DFT results

formula  space group  system  functional  Voronoi spin population of the atom [electrons]
monoclinic HfO2  P21/c  Ag on Hf's site, charge +2, spin 1/2, about C1 symmetry, nucleus: Hf with 7 O at 2.02 to 2.24 Å, 2.15 Å from the atom with the most spin  DD-PBE0 on HSE06 geometries  -0.011